Calculated properties

Crystal & Symmetry & System & Functional & Remark & EA [eV] \\
\hline
ordered Ge0.5Si0.5O2(100) & Cmmm, #65 & film 6.1 angstroms in thickness & SCAN & - & 4.7 \\
In2NP(11-20) & P3m1, #156 & film 9.7 angstroms in thickness & PW91 & - & 4.7 \\
CdN2Si(11-20) & R3m, #160 & film 4.7 angstroms in thickness & WC & - & 4.5 \\
CuPt-ordered Ga2PAs & R3m & (11-20) surface, 4.0 Å film & PBE & - & 3.7 \\
niobium phosphide (NbP) & I4_1md, #109 & (110) face, film 14.2 angstroms in thickness & PBE & - & 3.9 \\
yttrium aluminum oxide Y3AlO6 & Cm, #8 & (010) face, film 5.2 angstroms in thickness & PBEsol & - & 2.0 \\
zinc blende Si0.5Ge0.5(110) & - & H-terminated 5.9 Å slab & HSE06@PBE & - & 2.9 \\
SnGeO4 & P21/c & (001) surface, 7.5 Å film & HSE06@PBE & - & 6.6 \\
BiSSc3Se2Te3 & - & free-standing 2D crystal & PBEsol0 & doubtful & 4.6 \\
indium gallium aluminum antimonide In2GaAl2Sb5 & Imm2, #44 & (100) face, film 4.5 angstroms in thickness & PBE & - & 3.8 \\
cuprite-type argentous oxide(111) & - & film 5.4 angstroms in thickness & WC & - & 4.7 \\
ordered W0.5Mo0.5O3 & Pm, #6 & free-standing 2D crystal, N = 2 layers & r2SCAN & doubtful & 7.1 \\